DFT results

At the RPBE//rev-vdW-DF2 level, CH3CHC adsorbed on Si-terminated C49-TiSi2(021) (axes a < c < b) (remark: the same calculation in rev-vdW-DF2 missed its lab check) shows a formation energy w.r.t. CH₄(g) + H₂(g) of 3.56 eV. At the r2SCAN meta-GGA level, (O₂)_i in low-density a-InGaZnO₄ (ρ = 4.75 g cm⁻³) (relative to O₂ gas with EF at the conduction band minimum, for a void-adjacent site whose q = 0 configuration is triplet O₂ with neither O metal-bound) (remark: a learned potential made the glass; not checked against measurements, and a related check on crystals missed; without dispersion; one site in one model) shows a formation energy at charge 0 of -0.18 eV and a formation energy at charge -1 of -0.48 eV. At the HSE06 hybrid DFT level, the F_O defect in a-In-Ga-O (In/Ga = 1/2) (replacing O that was bonded to Ga at 1.88, 1.94, 2.03 and 2.07 Å, Fermi energy at the conduction band edge, with respect to ½F₂ and ½O₂) (remark: a learned potential made the glass; not checked against measurements; one site in one model) shows a formation energy at charge +1 of -0.34 eV. According to rev-vdW-DF2, SiN(ads) on Rh(211) (remark: this method missed its lab check) has a formation energy (gas-phase references: NH₃, SiH₄, H₂) of -1.66 eV. According to DD-PBE0, two H at a single O vacancy site in amorphous In Ga Zn oxide with In, Ga and Zn in the atomic ratio 1:2:1 (mean across sites, EF at CBM, reservoirs ½O₂ and ½H₂) (remark: a learned potential made the glass; not checked against measurements) has a formation energy at charge +2 of 3.61 eV and a formation energy at charge 0 of 3.77 eV. According to HSE06 hybrid DFT, a vacant O site near the interface of SiO₂ on the (001) surface of Si₀.₅Ge₀.₅ strained to Si (SiO₂ (amorphous), 2.1 Å in from interface 2, site with silicon coordination 2, μe at the Si₀.₅Ge₀.₅ valence band top, energy referred to O₂ molecules) (remark: one site in one model; not checked against measurements) has a formation energy of the defect with charge q = 0 of 5.99 eV. At the RPBE//rev-vdW-DF2 level, cyclo[CH2CH2CH2CHCHCH] adsorbed on Mo/N-terminated β-Mo2N(001) (remark: the same calculation in rev-vdW-DF2 missed its lab check) shows a formation energy w.r.t. CH₄(g) + H₂(g) of 6.15 eV. At the RPBE//rev-vdW-DF2 level, CH₃C(CH)C(CH₂)CH₃(ads) on Ru(0001) (remark: the same calculation in rev-vdW-DF2 missed its lab check) shows a formation energy w.r.t. CH₄(g) + H₂(g) of 5.91 eV. According to HISS, Ga on Al's site near the interface of amorphous Al2O3 on amorphous InGaZn4O7 (0.1 Å into the amorphous InGaZn4O7 from interface 1, at a site bonded to 5 O, Fermi level at the VBM of amorphous InGaZn4O7, against α-Ga and fcc Al) (remark: one site in one model; a hybrid's energy for a metal is a doubtful reference; not checked against measurements) has a formation energy of the defect with charge q = 0 of 2.91 eV. According to RPBE//rev-vdW-DF2, SiHI(ads) on Mo(110) (remark: the same calculation in rev-vdW-DF2 missed its lab check; some starts fell apart, so it may be short-lived) has a formation energy (gas-phase references: SiH₄, HI, H₂) of -2.19 eV. According to rev-vdW-DF2, CHCCCHCHC on Ir(211) with 5.5 preadsorbed O atoms per nm² (1.09 nm² of surface per periodic cell) (remark: this method missed its lab check on clean surfaces) has a formation energy w.r.t. CH₄(g) + H₂(g) of 6.93 eV and a weakening of adsorption relative to the clean surface (positive if weaker) of 1.26 eV. According to r²SCAN+rVV10//rev-vdW-DF2, Co/Si-terminated CoSi(100) with adsorbed CNH (remark: the same calculation in rev-vdW-DF2 missed its lab check; the slab's lower magnetic state isn't used) has a formation energy (gas-phase references: CH₄, NH₃, H₂) of 1.89 eV. According to r2SCAN meta-GGA, interstitial fluorine in amorphous indium gallium zinc oxide (In:Ga:Zn = 1:3:6) (site where it relaxes to a fluoride ion in the -1 charge state, d(F–Zn) = 2.06, 2.10, 2.23 Å, EF = EC, μ_F = ½E(F₂)) (remark: a learned potential made the glass; not checked against measurements; one site in one model) has a formation energy at charge -1 of -3.60 eV. According to optB88-vdW//rev-vdW-DF2, Al/Ir-terminated IrAl(110) with adsorbed Al(CH₃)₂ClF (remark: the same calculation in rev-vdW-DF2 missed its lab check; some starts fell apart, so it may be short-lived) has a formation energy relative to Al(s), CH₄(g), HCl(g), HF(g) and H₂(g) of -2.94 eV. According to HSE06 hybrid DFT, the +2 charge state of the peroxide created when holes self-trap in amorphous 2:1:2 In-Ga-Zn oxide (located within a few Å of an O atom contributing to the VBM, whose bonds were originally 1.98 Å to Zn and 2.13 and 2.14 Å to In, εF at the CBM, relative to the defect-free host) (remark: a learned potential made the glass; not checked against measurements, and a related check on crystals missed; one site in one model) has a formation energy at charge +2 of 2.18 eV. At the RPBE//rev-vdW-DF2 level, CH₃C(C)CCH₂ adsorbed on Ru/Si-terminated CsCl-type RuSi(110) (remark: the same calculation in rev-vdW-DF2 missed its lab check) shows a formation energy w.r.t. CH₄(g) + H₂(g) of 7.09 eV. According to r2SCAN meta-GGA, an As vacancy near the interface of Al2O3 on cation-terminated In0.5Ga0.5As(001) (1.9 Å into the In0.5Ga0.5As from interface 2, the lower cation-terminated (001) face of In0.5Ga0.5As against Al2O3, at a site bonded to 2 Ga + 2 In, Fermi level at the VBM of In0.5Ga0.5As, against grey As) (remark: one site in one model; includes a wider rearrangement of the stack; not checked against measurements) has a formation energy of the defect with charge q = +1 of 1.75 eV, a formation energy of the defect with charge q = 0 of 2.29 eV, a formation energy of the defect with charge q = -1 of 2.72 eV and a formation energy of the defect with charge q = -2 of 4.06 eV. According to DD-PBE0, an O vacancy in amorphous In-Zn oxide (In:Zn = 2:1) (mean over sites, Fermi level at the conduction band minimum, against ½O2) (remark: a learned potential made the glass; not checked against measurements; some of its traps are shallow in r2SCAN, and may ionise in a larger cell) has a formation energy at charge 0 of 3.10 eV. According to RPBE//rev-vdW-DF2, SiH₂Cl/NiSi(111) (Ni/Si termination, acac precoverage 1.9 × 10¹⁴ cm⁻²) (1.54 nm² cell, acac: acetylacetonate) (remark: the same calculation in rev-vdW-DF2 missed its lab check on clean surfaces) has a formation energy (gas-phase references: SiH₄, HCl, H₂) of -0.75 eV. According to HISS, interstitial H near the interface of Al2O3 on 4H-SiC(0001) (4.9 Å into the amorphous Al2O3 from interface 1, the Si face, (0001), of 4H-SiC against Al2O3, bonded to 1 O at charge +1, bonded to 2 Al at charge -1, Fermi level at the VBM of 4H-SiC, against H2 molecules) (remark: one site in one model; its depth differs with its charge; not checked against measurements) has a formation energy of the defect with charge q = -1 of 3.03 eV. At the optB88-vdW//rev-vdW-DF2 level, Ni(CH2CCH2)Cp adsorbed on Ni-terminated δ-Ni2Si(100) (axes b < a < c) (remark: the same calculation in rev-vdW-DF2 missed its lab check) shows a formation energy relative to Ni(s), CH₄(g) and H₂(g) of 7.43 eV. At the optB88-vdW//rev-vdW-DF2 level, Ti(CH₃CH(CH₂)CH₃)I3 on Al-terminated Al₃Ti(110) (remark: the same calculation in rev-vdW-DF2 missed its lab check) shows a formation energy relative to Ti(s), CH₄(g), HI(g) and H₂(g) of -3.36 eV. At the HISS level, interstitial H near the Si(001)/Si₄O₅N₂ interface (1.3 Å into the Si from interface 1, bonded to 1 Si at charge +1, bonded to 1 Si at charge -1, Fermi level at the VBM of Si, against H2 molecules) (remark: one site in one model; includes a wider rearrangement of the stack; its depth differs with its charge; not checked against measurements) shows a formation energy of the defect with charge q = +1 of -0.48 eV. According to optB88-vdW//rev-vdW-DF2, Ta(NH₃)I₂ adsorbed on the nitrogen-terminated (10-11) face of epsilon-phase TaN (remark: the same calculation in rev-vdW-DF2 missed its lab check; some starts fell apart, so it may be short-lived) has a formation energy relative to Ta(s), HI(g), NH₃(g) and H₂(g) of -5.46 eV. At the optB88-vdW//rev-vdW-DF2 level, CHCHCHCHCHCHCHCH(ads) on Cu(111) (remark: the same calculation in rev-vdW-DF2 missed its lab check) shows a formation energy w.r.t. CH₄(g) + H₂(g) of 9.95 eV. At the RPBE//rev-vdW-DF2 level, PH2 adsorbed on Si-terminated NiSi2(111) (remark: the same calculation in rev-vdW-DF2 missed its lab check) shows a formation energy w.r.t. PH₃(g) + H₂(g) of -0.39 eV. According to HSE06 hybrid DFT, N on O's site in amorphous In-Ga oxide (In:Ga = 1:5) (at an O site originally bonded to Ga at 1.82 Å, Ga at 1.85 Å, In at 2.13 Å, Fermi level at the conduction band minimum, against ½N2 and ½O2) (remark: a learned potential made the glass; not checked against measurements, and a related check on crystals missed; one site in one model) has a formation energy at charge +1 of 6.23 eV and a formation energy at charge -1 of 3.60 eV. According to HSE06 hybrid DFT, the molecular N₂ interstitial defect in amorphous InGaO (In/Ga = 2/1) (void-edge site that at charge 0 holds an end-on N₂ molecule, distal N not bonded to a metal, proximal N 2.48 Å from In, Fermi energy at the conduction band bottom, N₂ gas as reference) (remark: a learned potential made the glass; not checked against measurements; without dispersion; one site in one model) has a formation energy at charge 0 of 2.80 eV. At the r2SCAN meta-GGA level, a Si vacancy near the interface of SiO2 on Si0.75Ge0.25(001) strained to Si (8.9 Å into the Si0.75Ge0.25 from interface 2, at a site bonded to 1 Ge + 3 Si, Fermi level at the VBM of Si0.75Ge0.25, against Si) (remark: one site in one model; a nearby site is lower; a lower state of another sort isn't counted; not converged with the cell's size; not checked against measurements) shows a formation energy of the defect with charge q = -1 of 3.88 eV and a formation energy of the defect with charge q = -2 of 4.26 eV. At the DD-PBE0 level, an intact N₂ molecule in the interstitial space of amorphous In–Ga–Zn oxide (In/Ga/Zn = 3/2/1) (void-edge site that at charge 0 holds an end-on N₂ molecule, distal N not bonded to a metal, proximal N 2.49 Å from In, Fermi energy at the conduction band bottom, N₂ gas as reference) (remark: a learned potential made the glass; not checked against measurements; without dispersion; one site in one model) shows a formation energy at charge 0 of 1.93 eV. According to RPBE//rev-vdW-DF2, TiCpN adsorbed on N/Ti-terminated TiN(100) (remark: the same calculation in rev-vdW-DF2 missed its lab check) has a formation energy relative to Ti(s), CH₄(g), NH₃(g) and H₂(g) of 6.00 eV. At the r2SCAN meta-GGA level, an intact O₂ molecule in the interstitial space of amorphous In–Ga–Zn oxide (In/Ga/Zn = 2/1/1) (at a site next to a void, relaxing in charge state 0 to triplet O₂ with one O not bonded to any metal and the other bonded to Zn at 2.49 Å, Fermi level at the CBM, relative to O₂ gas) (remark: a learned potential made the glass; not checked against measurements, and a related check on crystals missed; without dispersion; one site in one model) shows a formation energy at charge 0 of 0.79 eV.